First-principles data

| crystal | theory | remark | result |
|---|---|---|---|
| MgSe₂(100) [Pa-3]/YNiBi(100) [F-43m] interface | r²SCAN+rVV10 | - | work of separation 1.54 J/m²; shortest distance across 2.30 Å; interface dipole 0.81 eV |
| MgTiO₃(0001) [R-3]/CdSe(0001)A [P6₃mc] interface | r²SCAN+rVV10 | - | work of separation 0.91 J/m²; shortest distance across 2.42 Å; interface dipole -1.97 eV |
| ThNiSn(110) [F-43m]/YBO₃(100) [Cmcm] interface | r²SCAN+rVV10 | - | work of separation 2.15 J/m²; shortest distance across 2.48 Å; interface dipole 1.03 eV |
| RuS₂(100) [Pa-3]/CaS(100) [Fm-3m] interface | r²SCAN+rVV10 | - | work of separation 1.08 J/m²; shortest distance across 2.69 Å; interface dipole 1.44 eV |
| CeO₂(111) (fluorite structure)/Mg(0001) interface | r²SCAN+rVV10 | this method failed its lab check | work of separation 1.53 J/m²; work of adhesion (at most twice the metal's surface energy) 1.33 J/m²; contact angle 0 degrees |
| SrMoO₄(112) (scheelite structure)/In(101) interface | r²SCAN+rVV10 | this method failed a lab check: a work of adhesion's change between two substrates | work of separation 0.47 J/m²; work of adhesion (at most twice the metal's surface energy) 0.47 J/m²; contact angle 95 degrees |
| I4/mcm W2B(101) on C2/m TaSb2(20-1) | r²SCAN+rVV10 | - | work of separation 2.91 J/m²; shortest distance across 2.41 Å; contact potential -0.43 eV |
| I-42d AgAlTe2(101) on P-4m2 InGaSb2(100) [zincblende (110)] | r²SCAN+rVV10 | - | work of separation 0.52 J/m²; shortest distance across 2.70 Å; interface dipole 0.30 eV |
| Pd₂Si(0001) [P-62m]/C(0001) [P6₃/mmc] interface | r²SCAN+rVV10 | - | work of separation 0.54 J/m²; shortest distance across 3.02 Å; contact potential 0.24 eV |
| Pt₂Si(101) [I4/mmm]/YRh₂(111) [Fd-3m] interface | r²SCAN+rVV10 | - | work of separation 3.38 J/m²; shortest distance across 2.57 Å; contact potential 1.29 eV |
| Pd₂Si(11-21) [P-62m]/MoO₂(101) [P4₂/mnm] interface | r²SCAN+rVV10 | - | work of separation 1.82 J/m²; shortest distance across 1.70 Å |
| FeS₂(100) [Pa-3]/SrTiO₃(100) [Pm-3m] interface | r²SCAN+rVV10 | - | work of separation 0.90 J/m²; shortest distance across 2.60 Å; interface dipole -0.60 eV |